First-principles data

Within DFT-PBEsol, substitutional chlorine on the iron site (site 2 of 2) in orthorhombic FeSi2 (site fraction 1/16) is found to have a total magnetic moment per cell of 0.932 Bohr magnetons and a largest local spin magnetic moment μ_spin of 0.197 Bohr magnetons.
Within DFT-r2SCAN, a neutral O vacancy (next to 1 Fe) in Sr4FeSbO8 (Cmmm) (28-atom cell) (remark: not the ground state) is found to have a total magnetic moment per cell of 8 Bohr magnetons and a largest local spin magnetic moment μ_spin of 3.672 Bohr magnetons.
Within HLE17, substitutional iron on the gallium site (site 1 of 2) in InGa2AlAs4 (Pmm2, #25) (site fraction 1/8) is found to have a total magnetic moment per cell of 4.991 Bohr magnetons and a largest local spin magnetic moment μ_spin of 3.478 Bohr magnetons.
Within rVV10, a neutral vacant gallium site (site 3 of 5) in In3Ga5Se8 (P3m1, #156) (64-atom host supercell) (remark: doubtful: the moment doesn't fit the electron count, so bands are partly filled on this k-mesh) is found to have a total magnetic moment per cell of 0.519 Bohr magnetons and a largest local spin magnetic moment μ_spin of 0.045 Bohr magnetons.